DFT-r2SCAN run on Nd2O2(CN2) in P-3m1 finished: vib. free energy (50 K) = 81 meV per atom, vib. free energy (100 K) = 79 meV per atom, vib. free energy (200 K) = 69 meV per atom, vib. free energy (298 K) = 52 meV per atom, vib. free energy (600 K) = -37 meV per atom, vib. free energy (1000 K) = -208 meV per atom
DFT-r2SCAN run on YTiSbO6 in P-31c finished: vib. free energy (50 K) = 70 meV per atom, vib. free energy (100 K) = 69 meV per atom, vib. free energy (200 K) = 61 meV per atom, vib. free energy (298 K) = 46 meV per atom, vib. free energy (600 K) = -34 meV per atom, vib. free energy (1000 K) = -196 meV per atom
r2SCAN+rVV10 run on Ba3SiS5 in Pnma finished: vib. free energy (50 K) = 35 meV per atom, vib. free energy (100 K) = 31 meV per atom, vib. free energy (200 K) = 11 meV per atom, vib. free energy (298 K) = -20 meV per atom, vib. free energy (600 K) = -155 meV per atom, vib. free energy (1000 K) = -393 meV per atom
r2SCAN+U run on MgCoTeO6 in P-31c finished: vib. free energy (50 K) = 78 meV per atom, vib. free energy (100 K) = 77 meV per atom, vib. free energy (200 K) = 71 meV per atom, vib. free energy (298 K) = 59 meV per atom, vib. free energy (600 K) = -12 meV per atom, vib. free energy (1000 K) = -160 meV per atom
r2SCAN+rVV10 run on RbS3 in P-1 finished: vib. free energy (50 K) = 33 meV per atom, vib. free energy (100 K) = 26 meV per atom, vib. free energy (200 K) = 1 meV per atom, vib. free energy (298 K) = -35 meV per atom, vib. free energy (600 K) = -186 meV per atom, vib. free energy (1000 K) = -445 meV per atom
DFT-r2SCAN run on NaCu3F7 in C2/c finished: vib. free energy (50 K) = 48 meV per atom, vib. free energy (100 K) = 45 meV per atom, vib. free energy (200 K) = 31 meV per atom, vib. free energy (298 K) = 8 meV per atom, vib. free energy (600 K) = -101 meV per atom, vib. free energy (1000 K) = -304 meV per atom
r2SCAN+U run on CaVF4 in C2/c finished: vib. free energy (50 K) = 49 meV per atom, vib. free energy (100 K) = 48 meV per atom, vib. free energy (200 K) = 37 meV per atom, vib. free energy (298 K) = 17 meV per atom, vib. free energy (600 K) = -84 meV per atom, vib. free energy (1000 K) = -275 meV per atom
r2SCAN+U run on NiPdGaF6 in C2/c finished: vib. free energy (50 K) = 50 meV per atom, vib. free energy (100 K) = 48 meV per atom, vib. free energy (200 K) = 35 meV per atom, vib. free energy (298 K) = 13 meV per atom, vib. free energy (600 K) = -93 meV per atom, vib. free energy (1000 K) = -291 meV per atom
DFT-r2SCAN run on CoPS in Pbca finished: vib. free energy (50 K) = 60 meV per atom, vib. free energy (100 K) = 60 meV per atom, vib. free energy (200 K) = 53 meV per atom, vib. free energy (298 K) = 39 meV per atom, vib. free energy (600 K) = -43 meV per atom, vib. free energy (1000 K) = -208 meV per atom
DFT-r2SCAN run on La3Ir3O11 in Pn-3 finished: vib. free energy (50 K) = 62 meV per atom, vib. free energy (100 K) = 60 meV per atom, vib. free energy (200 K) = 50 meV per atom, vib. free energy (298 K) = 32 meV per atom, vib. free energy (600 K) = -60 meV per atom, vib. free energy (1000 K) = -237 meV per atom
DFT-r2SCAN run on Nb6Co16Si7 in Fm-3m finished: vib. free energy (50 K) = 46 meV per atom, vib. free energy (100 K) = 45 meV per atom, vib. free energy (200 K) = 34 meV per atom, vib. free energy (298 K) = 14 meV per atom, vib. free energy (600 K) = -89 meV per atom, vib. free energy (1000 K) = -283 meV per atom
r2SCAN+rVV10 run on NdSe2 in P2_1/c finished: vib. free energy (50 K) = 23 meV per atom, vib. free energy (100 K) = 18 meV per atom, vib. free energy (200 K) = -6 meV per atom, vib. free energy (298 K) = -41 meV per atom, vib. free energy (600 K) = -194 meV per atom, vib. free energy (1000 K) = -455 meV per atom
r2SCAN+rVV10 run on AgCd2AlSe4 in I-42m finished: vib. free energy (50 K) = 26 meV per atom, vib. free energy (100 K) = 19 meV per atom, vib. free energy (200 K) = -7 meV per atom, vib. free energy (298 K) = -43 meV per atom, vib. free energy (600 K) = -199 meV per atom, vib. free energy (1000 K) = -466 meV per atom
DFT-r2SCAN run on NiFeS4 in P2_1/c finished: vib. free energy (50 K) = 53 meV per atom, vib. free energy (100 K) = 52 meV per atom, vib. free energy (200 K) = 43 meV per atom, vib. free energy (298 K) = 26 meV per atom, vib. free energy (600 K) = -66 meV per atom, vib. free energy (1000 K) = -245 meV per atom
r2SCAN+rVV10 run on Cd3ZnTe4 in P-43m finished: vib. free energy (50 K) = 18 meV per atom, vib. free energy (100 K) = 10 meV per atom, vib. free energy (200 K) = -20 meV per atom, vib. free energy (298 K) = -63 meV per atom, vib. free energy (600 K) = -236 meV per atom, vib. free energy (1000 K) = -526 meV per atom
r2SCAN+U run on W(PO4)F in C2/c finished: vib. free energy (50 K) = 86 meV per atom, vib. free energy (100 K) = 84 meV per atom, vib. free energy (200 K) = 75 meV per atom, vib. free energy (298 K) = 60 meV per atom, vib. free energy (600 K) = -20 meV per atom, vib. free energy (1000 K) = -177 meV per atom
DFT-r2SCAN run on tetragonal Mg2CoH5 finished: vib. free energy (50 K) = 146 meV per atom, vib. free energy (100 K) = 145 meV per atom, vib. free energy (200 K) = 140 meV per atom, vib. free energy (298 K) = 130 meV per atom, vib. free energy (600 K) = 75 meV per atom, vib. free energy (1000 K) = -41 meV per atom
r2SCAN+rVV10 run on Sc3SbTe3 in I4132 finished: vib. free energy (50 K) = 25 meV per atom, vib. free energy (100 K) = 20 meV per atom, vib. free energy (200 K) = -3 meV per atom, vib. free energy (298 K) = -38 meV per atom, vib. free energy (600 K) = -187 meV per atom, vib. free energy (1000 K) = -445 meV per atom
DFT-r2SCAN run on hexagonal diamond Si finished: vib. free energy (50 K) = 62 meV per atom, vib. free energy (100 K) = 61 meV per atom, vib. free energy (200 K) = 53 meV per atom, vib. free energy (298 K) = 38 meV per atom, vib. free energy (600 K) = -47 meV per atom, vib. free energy (1000 K) = -216 meV per atom
DFT-r2SCAN run on Ag3Zr2F14 in P-1 finished: vib. free energy (50 K) = 46 meV per atom, vib. free energy (100 K) = 43 meV per atom, vib. free energy (200 K) = 27 meV per atom, vib. free energy (298 K) = 2 meV per atom, vib. free energy (600 K) = -114 meV per atom, vib. free energy (1000 K) = -325 meV per atom
r2SCAN+rVV10 run on ordered CaSe0.8S0.2 in Immm finished: vib. free energy (50 K) = 30 meV per atom, vib. free energy (100 K) = 27 meV per atom, vib. free energy (200 K) = 9 meV per atom, vib. free energy (298 K) = -20 meV per atom, vib. free energy (600 K) = -153 meV per atom, vib. free energy (1000 K) = -388 meV per atom
DFT-r2SCAN run on NdCrOS2 in C2/m finished: vib. free energy (50 K) = 49 meV per atom, vib. free energy (100 K) = 47 meV per atom, vib. free energy (200 K) = 35 meV per atom, vib. free energy (298 K) = 14 meV per atom, vib. free energy (600 K) = -89 meV per atom, vib. free energy (1000 K) = -283 meV per atom
DFT-r2SCAN run on Zn2SnSiN4 in I-4 finished: vib. free energy (50 K) = 79 meV per atom, vib. free energy (100 K) = 78 meV per atom, vib. free energy (200 K) = 71 meV per atom, vib. free energy (298 K) = 56 meV per atom, vib. free energy (600 K) = -20 meV per atom, vib. free energy (1000 K) = -175 meV per atom
DFT-r2SCAN run on Mn3AlC in Pm-3m finished: vib. free energy (50 K) = 54 meV per atom, vib. free energy (100 K) = 52 meV per atom, vib. free energy (200 K) = 40 meV per atom, vib. free energy (298 K) = 20 meV per atom, vib. free energy (600 K) = -80 meV per atom, vib. free energy (1000 K) = -270 meV per atom